Simulation summary

the gas-phase dissociation HfCl2(NMe2)2 → HfCl(NMe2)2 + Cl was studied in B2GP-PLYP-D3(BJ)//ωB97X-D3(BJ) (remark: not checked against measurements), where its bond dissociation energy (BDE) at 0 K equals 5.53 eV.

Within PBE0-D3(BJ)//ωB97X-D3(BJ), the gas-phase dissociation MeC≡CMe → CH3CCCH2 + H (parent molecule: 2-butyne) (remark: not checked against measurements) is found to have a bond dissociation energy (BDE) at 0 K of 3.63 eV.

the gas-phase dissociation BH(NEtMe) → B(NEtMe) + H was studied in ωB97M-V//ωB97X-D3(BJ) (remark: not checked against measurements), where its bond dissociation energy (BDE) at 0 K equals 2.86 eV.

H atom loss from gaseous GaH₂ to form GaH was studied in ωB97M-V//ωB97X-D3(BJ) (remark: not checked against measurements), where its bond dissociation energy (BDE) at 0 K equals 1.62 eV.

Within PBE0-D3(BJ)//ωB97X-D3(BJ), the gas-phase dissociation Nb(NtBu)Cl2 → NbCl2 + NtBu (remark: not checked against measurements) is found to have a bond dissociation energy (BDE) at 0 K of 5.21 eV.

the gas-phase dissociation Ag(PH3) → Ag + PH3 was studied in PBE0-D3(BJ)//ωB97X-D3(BJ) (remark: not checked against measurements), where its bond dissociation energy (BDE) at 0 K equals 0.22 eV.

F atom loss from gaseous Si(CF₃)F to form Si(CF₃) was studied in B2GP-PLYP-D3(BJ)//ωB97X-D3(BJ) (remark: not checked against measurements), where its bond dissociation energy (BDE) at 0 K equals 6.20 eV.

Within PBE0-D3(BJ)//ωB97X-D3(BJ), F atom loss from gaseous OsO₃F to form OsO₃ (remark: not checked against measurements) is found to have a bond dissociation energy (BDE) at 0 K of 2.77 eV.

the gas-phase dissociation MoO2Me → Mo(O)Me + O was studied in PBE0-D3(BJ)//ωB97X-D3(BJ) (remark: not checked against measurements), where its bond dissociation energy (BDE) at 0 K equals 6.32 eV.

the gas-phase dissociation NiCl(OH) → NiCl + OH was studied in ωB97M-V//ωB97X-D3(BJ) (remark: not checked against measurements; an electronic state is unsure), where its bond dissociation energy (BDE) at 0 K equals 3.64 eV.

Within CCSD(T)//ωB97X-D3(BJ), gas-phase RuH(CO) fragmentation yielding RuH and CO (remark: not checked against measurements) is found to have a bond dissociation energy (BDE) at 0 K of 2.17 eV.

Within ωB97M-V//ωB97X-D3(BJ), the gas-phase dissociation 1-C4F8 → CF2CFCF2 + CF3 (parent molecule: octafluoro-1-butene) (remark: not checked against measurements) is found to have a bond dissociation energy (BDE) at 0 K of 3.74 eV.

O atom loss from gaseous COF₂ to form CF₂ was studied in B2GP-PLYP-D3(BJ)//ωB97X-D3(BJ) (remark: not checked against measurements), where its bond dissociation energy (BDE) at 0 K equals 6.77 eV.

gas-phase RuI(CO)₂ fragmentation yielding RuI(CO) and CO was studied in CCSD(T)//ωB97X-D3(BJ) (remark: not checked against measurements; a ground state's spin is unsure), where its bond dissociation energy (BDE) at 0 K equals 2.08 eV.

Within CCSD(T)//ωB97X-D3(BJ), gas-phase RuCl₃(OH) fragmentation yielding RuCl₃ and OH (remark: not checked against measurements; some of this molecule's thresholds have a large triples correction) is found to have a bond dissociation energy (BDE) at 0 K of 2.66 eV.

I atom loss from gaseous GeBr₃I to form GeBr₃ was studied in PBE0-D3(BJ)//ωB97X-D3(BJ) (remark: not checked against measurements), where its bond dissociation energy (BDE) at 0 K equals 2.40 eV.